{"compound": "LaTaCoAu", "space_group": "Amm2, orthorhombic", "method": "GGA-PBEsol", "remark": "doubtful", "mean nearest-neighbour distance [Å]": 2.637}
{"compound": "Cd₂Zn₆S₆TeSe", "space_group": "Pm, monoclinic", "system": "biaxially strained by +3% in the (100) plane", "method": "LDA", "hole effective mass mh* harmonically averaged over directions [m_e]": 0.272}
{"compound": "Na₂CuO₂", "space_group": "Immm, orthorhombic", "method": "GGA-PBEsol", "remark": "doubtful: the run may have ended in a false, metastable or unconverged electronic or spin state", "electronic density of states near the Fermi level (within about 0.2 eV) [states/eV per atom]": 0.600, "maximum spin magnetic moment on a single atom [μ_B]": 0.000}
{"compound": "Zn₃SeTe₂", "space_group": "P3̄m1, trigonal", "method": "GGA-PBE", "remark": "doubtful: it includes the strain energy of another functional's geometry", "formation enthalpy [eV per atom]": -0.22}
{"compound": "ordered Si₃.₅Ge₀.₅C₃", "space_group": "R3m, rhombohedral", "method": "rev-vdW-DF2", "atomic volume [A^3/atom]": 12.0}
{"compound": "RuCo₃Si₈", "space_group": "C2/m, monoclinic", "method": "PET-OMat-S (machine-learned potential)", "remark": "without LO-TO splitting", "highest Γ-point phonon frequency [1/cm]": 355}
{"compound": "TlAlNP", "space_group": "R3m, rhombohedral", "method": "PET-OMAD-S (machine-learned potential)", "lowest zone-centre optic mode frequency (negative when imaginary) [1/cm]": -93.57}
{"compound": "MgZnO2", "space_group": "P3m1", "system": "+1% biaxial strain in the (11-20) plane", "method": "GGA-PBEsol", "out-of-plane strain normal to (112̄0) [%]": -1.031}